Computed values

According to DFT-HSE06, Zr₄Sb₂AsP [P3̄m1, No. 164] has a density of states within about 0.2 eV of the Fermi energy of 0.194 states/eV per atom. According to DFT-HSE06, a (0 0 1) slab of Pt₄Cu₅ [I4/mmm, No. 139] (3.8 Å film) has a density of states within about 0.2 eV of the Fermi energy of 0.514 states/eV per atom.